Crystal & Symmetry & Case & Functional & Remark & Result \\
\hline
O2PbV & R-3m & uniaxial strain ∥ [11-20]: -2% & optB88-vdW & - & net magnetization 0.45 μB per atom \\
F6MgSn & Fm-3m & - & GGA-PBEsol & doubtful & hole conductivity effective mass (directional harmonic mean) 2.785 m0 \\
As4Cl4S3Se & Cm & - & HSE06+D3(BJ) & - & hole conductivity effective mass (directional harmonic mean) 1.253 m0; highest zone-center phonon frequency of the computed cell 392.1 cm^-1 \\
Cu2ZnHfSe4 & I-42m & - & GGA-PBEsol & - & computed electronic band gap 0.94 eV \\
BiIK2O6 & Fm-3m & - & evGW0@r²SCAN & - & computed electronic band gap 2.97 eV \\
Ga2SSe2 & Cm & - & r²SCAN+D3(BJ)-ATM & - & electron effective mass m* 0.20 m0 \\
Cs2LuS4Y & P-3m1 & in the Cs2LaLuS4 lattice & GGA-PBEsol & without LO-TO splitting & highest Γ-point phonon frequency 277 cm^-1 \\
Cu2GaInTe4 & I-4 & - & GGA-PBEsol & - & volume per atom 29.4 Å^3/atom \\
Ge3Sn & P-3m1 & - & GGA-PBEsol & - & volume per atom 25.7 Å^3/atom \\
Al2NP & Pmc21 & (010)-plane biaxial strain: -2% & r²SCAN & - & cell parameter a 3.398 angstrom; lattice parameter b 6.132 angstrom; c-axis lattice parameter 5.505 angstrom; ρ_calc 2.865 g cm⁻³; mean nearest-neighbour distance 2.008 angstrom; minimum distance from Al to its nearest neighbors 1.896 angstrom \\
PtTa & P4/nmm & - & r²SCAN & - & ρ_calc 18.64 g cm⁻³; mean nearest-neighbour distance 2.694 angstrom; cell parameter a 3.348 angstrom; c-axis lattice parameter 5.976 angstrom; Pt-site bond length averaged over the 14 nearest neighbours 2.974 angstrom \\
CoNi3Pd2 & P3m1 & in the CoNi3Cu2 lattice & MACE-MPA-0 (machine-learned potential) & without LO-TO splitting & highest Γ-point phonon frequency 329 cm^-1 \\
N3YZr2 & I4/mmm & - & r²SCAN & - & c-axis resistivity scaling figure of merit (ρ0λ) 14.68 10⁻¹⁶ Ω m² \\
Ga2LaPt2Sr & P-3m1 & - & HSE & without LO-TO splitting & highest Γ-point phonon frequency 187 cm^-1 \\
BaPd2Si & R-3m & - & r²SCAN & - & near-Fermi-level density of states (DOS, window half-width ≈ 0.2 eV) 0.559 states/eV per atom; average vF 6.056 10⁵ m/s; Drude plasma energy ħω_p averaged over directions 5.859 eV; in-plane Drude plasma frequency 7.048 eV; direction-averaged ρλ 11.48 10⁻¹⁶ Ω m²; basal-plane resistivity scaling figure of merit (ρ0λ) 8.062 10⁻¹⁶ Ω m² \\
MoSiTi & P4/nmm & - & RPA@r²SCAN & - & ΔHf -0.45 eV/atom \\